Simulation summary

At the RPBE//rev-vdW-DF2 level, the reaction HCOOH* + O* → HCOO* + OH* on Mo(110) precovered with 10.7 O per nm² (surface cell area 1.12 nm²) (remark: the layer has a lower arrangement that the search missed) shows an activation barrier for the back reaction starting from separately adsorbed products of 0.69 eV and a change in apparent activation energy relative to the clean surface, both measured from the gas phase of 0.95 eV. According to optB88-vdW//rev-vdW-DF2, the breakup of surface-bound Ru(PF₃) into surface-bound Ru and PF₃ fragments on (0001)-oriented ruthenium predosed with phosphorus to a surface density of 5.9 atoms/nm² (surface cell area 1.02 nm²) (remark: the same calculation in rev-vdW-DF2 missed its lab check on clean surfaces' barriers; the surface itself rearranges; an adsorbed state may be short-lived; the barrier may be too low, as DFT didn't follow the whole path) has an activation barrier for the back reaction starting from separately adsorbed products of 1.10 eV. According to optB88-vdW//rev-vdW-DF2, the dissociation of adsorbed CO₂ into adsorbed CO and O on O-precovered Rh(211) (15.0 O atoms per nm²) (surface cell area 1.07 nm²) (remark: the same calculation in rev-vdW-DF2 missed its lab check on clean surfaces' barriers; an adsorbed state may be short-lived; the barrier may be too high, as the path starts above the reactants' lowest state; the layer rearranges into a higher form than its reference, and a lower one may exist; the search may have missed a lower arrangement of the layer) has an activation barrier for the back reaction starting from separately adsorbed products of 0.57 eV.